crystal & symmetry & system & method & remark & result \\
\hline
nickel gallium sulfide (NiGa$_2$S$_4$) & C2 & at T = 300 K & DFT-r2SCAN & - & frequency below which heat is carried in 100 nm grains (50%) 68 cm-1; frequency below which heat is carried in 100 nm grains (90%) 133 cm-1 \\
monoclinic nickel diphosphide & - & at T = 300 K & DFT-r2SCAN & - & cubic forces at classical thermal displacements percent of harmonic 14; four phonon percent of heat carrying phonons scattering 9; tunnelling percent of conductivity 0.00 \\
zinc oxide (ZnO) & P6$_3$mc & at T = 300 K & DFT-r2SCAN & - & frequency below which heat is carried in 100 nm grains (50%) 104 cm-1; frequency below which heat is carried in 100 nm grains (90%) 203 cm-1 \\
Mg$_{14}$CdZnO$_{16}$ & Pmmm & at T = 300 K & DFT-r2SCAN & - & lattice thermal conductivity within one 100 nm grain (a) 9.0 W/(m K); lattice thermal conductivity within one 100 nm grain (b) 7.5 W/(m K); lattice thermal conductivity within one 100 nm grain (c) 6.1 W/(m K) \\
Nb3Se2 & I4/mmm & - & r2SCAN+rVV10 & - & nearest neighbours (Nb–Se) 2.69 Å \\
InNb3(PO4)6 & R3 & - & DFT-r2SCAN & signs depend on the cell's orientation & piezoelectric strain coefficient (d11) 0.3 pC/N; piezoelectric strain coefficient (d14) -1.4 pC/N; piezoelectric strain coefficient (d15) 1.3 pC/N; piezoelectric strain coefficient (d22) 0.6 pC/N; piezoelectric strain coefficient (d31) 1.8 pC/N; piezoelectric strain coefficient (d33) -1.9 pC/N \\
Ag$_2$SbBS$_4$ & Pmn2$_1$ & - & DFT-r2SCAN & - & largest shear thickness coupling k2 10.0 %; largest clamped film e31f 1.17 C/m²; largest harvesting figure 3.9 GPa \\
α-gallium telluride & - & at T = 300 K & r2SCAN+rVV10 & - & median speed (heat carriers along the worst direction) 0.72 km/s; median lifetime (heat carriers along the worst direction) 57 ps \\
Cu$_4$TiTe$_4$ & I$\bar{4}$2m & - & DFT-r2SCAN & - & strongest Raman line 191 cm-1; strongest Raman line percent of area 50; strongest Raman line efficiency 21000 ×10⁻⁹ per cm per sr; total Raman efficiency 41000 ×10⁻⁹ per cm per sr; mean electronic permittivity 11.85 \\
BiO2 & P42/mnm & - & DFT-r2SCAN & has imaginary modes & most imaginary phonon frequency -402 cm-1 \\
Sr$_5$P$_4$ & Cmce & CB electrons & r2SCAN+SOC & The undoped crystal's own electrons and holes change the coefficient by 10 μV/K or more up to 10¹⁸ per cm³ at 900 K, and the second set's often at heavier doping and lower temperature too. Those values hang on the gap, and on giving electrons and holes the same relaxation time. r2SCAN usually makes a gap too narrow. HSE06 gives these bands a gap of 1.49 eV & highest power factor over relaxation time (300 K) 39 ×10¹⁰ W/(m K² s); highest power factor over relaxation time (600 K) 56 ×10¹⁰ W/(m K² s); highest power factor over relaxation time (900 K) 63 ×10¹⁰ W/(m K² s) \\
CaSi$_2$B$_2$O$_8$ & P$\bar{1}$ & CB electrons & r2SCAN+SOC & - & highest power factor over relaxation time (with a coefficient of at least 100 microvolt per K, 300 K) 5.2 ×10¹⁰ W/(m K² s) \\
Cu$_2$MoO$_5$ & C2/m & at T = 300 K & DFT-r2SCAN & - & median speed (heat carriers along the worst direction) 1.7 km/s; median lifetime (heat carriers along the worst direction) 4.5 ps \\
YTiO$_3$F & C2/m & free holes & r2SCAN+SOC & - & Seebeck coefficient at 600 K (doping 1e+18 per cm³) 833 μV/K; Seebeck coefficient at 600 K (doping 1e+19 per cm³) 635 μV/K; Seebeck coefficient at 600 K (doping 1e+20 per cm³) 436 μV/K; Seebeck coefficient at 600 K (doping 1e+21 per cm³) 239 μV/K \\
GaAs & P42/mnm & at 300 K & r2SCAN+rVV10 & - & frequency below which heat is carried (50%) 56 cm-1; frequency below which heat is carried (90%) 119 cm-1 \\
BaPtSn$_3$ & I4mm & - & DFT-r2SCAN & - & percent change of axes for 1 percent of volume (a) 0.35; percent change of axes for 1 percent of volume (c) 0.31 \\